| Crystal | Symmetry | System | Method | Remark | Result |
|---|---|---|---|---|---|
| monoclinic CsCOF₃ | P2₁/c | neutral vacant F site (4-fold site), 24 atoms/cell | DFT-PBEsol | - | net spin magnetization integrated over the cell 1 μ_B; largest single-site spin moment (m_max) 0.201 μ_B |
| ZnSiO3 | Ibam | Sb substituting for Si, 1 in 8 | DFT (LDA) | - | net spin magnetization integrated over the cell 1 μ_B; largest single-site spin moment (m_max) 0.362 μ_B |
| hexagonal Ca₃InN₃ | P6₃/m | neutral H interstitial defect, 28 atoms/cell | DSH | doubtful: the k-mesh, or the interpolation on it, may be too coarse | net spin magnetization integrated over the cell 0.500 μ_B |
| tetragonal Ba₂GaNbO₆ | P4/mmm | neutral vacant Nb site, 40 atoms/cell | DFT-PBEsol | - | net spin magnetization integrated over the cell 5 μ_B; largest single-site spin moment (m_max) 0.478 μ_B |
| tetragonal Cu₂ZnSnSe₄ | I4̄2m | Rh on the Cu site, x_Rh = 25% | PBEsol+SOC | doubtful | net spin magnetization integrated over the cell 0.241 μ_B; largest single-site spin moment (m_max) 0.134 μ_B; maximum magnitude of the site-projected orbital moment 0.021 μ_B |
| monoclinic K₂ZnTe₂ | C2/c | neutral vacant Zn site, 30 atoms/cell | vdW-DF-C09 | doubtful: the moment doesn't fit the electron count, so bands are partly filled on this k-mesh | net spin magnetization integrated over the cell 1.862 μ_B; largest single-site spin moment (m_max) 0.416 μ_B |
| ilmenite-type NaMnCl₃ | - | neutral vacant Na site, 30 atoms/cell | DFT (LDA) | - | net spin magnetization integrated over the cell 29 μ_B; largest single-site spin moment (m_max) 4.299 μ_B |
| Th₂S₂SeH₂ | - | As on the Se site in a sheet, substituted fraction x = 1/4 | LDA (VWN) | - | net spin magnetization integrated over the cell 1 μ_B; largest single-site spin moment (m_max) 0.257 μ_B |
| Fr3LuF6 | I4/m | neutral Lu interstitial, 30-atom cell | hybrid DFT (HSE06) | doubtful | net spin magnetization integrated over the cell 0.259 μ_B; largest single-site spin moment (m_max) 0.015 μ_B |
| tetragonal Sc₆InN₇ | I4/mmm | C on the N site (site 3 of 4), x_C = 14.3% | DFT-PBEsol | doubtful | net spin magnetization integrated over the cell 0.185 μ_B; largest single-site spin moment (m_max) 0.073 μ_B |
| monoclinic Ga₅N₂PAs₂ | Cm | neutral vacant As site (site 2 of 2), 30 atoms/cell | BLYP | doubtful: the moment doesn't fit the electron count, so bands are partly filled on this k-mesh | net spin magnetization integrated over the cell 0.755 μ_B; largest single-site spin moment (m_max) 0.225 μ_B |
| hafnon (HfSiO₄) | - | Re on the Hf site, substituted fraction x = 1/8 | DFT (r2SCAN) | - | net spin magnetization integrated over the cell 0.999 μ_B; largest single-site spin moment (m_max) 0.845 μ_B |
| tetragonal Cu₂InBS₄ | I4̄ | P on the S site, substituted fraction x = 1/20 | r2SCAN+rVV10 | - | net spin magnetization integrated over the cell 1 μ_B; largest single-site spin moment (m_max) 0.170 μ_B |
| Y2Se3 | C2/m | neutral Se vacancy (site 1 of 2), 30-atom cell | SCAN+rVV10 | doubtful: the moment doesn't fit the electron count, so bands are partly filled on this k-mesh | net spin magnetization integrated over the cell 0.990 μ_B; largest single-site spin moment (m_max) 0.110 μ_B |
| orthorhombic ZrRhPdNi | Pmmm | Zn on the Rh site, substituted fraction x = 1/8 | DFT-PBEsol | doubtful | net spin magnetization integrated over the cell 0.000 μ_B |
| trigonal SnNb₂MoS₈ | P3m1 | Bi on the Nb site (site 2 of 2), substituted fraction x = 1/6 | rVV10 | doubtful | net spin magnetization integrated over the cell 0.812 μ_B |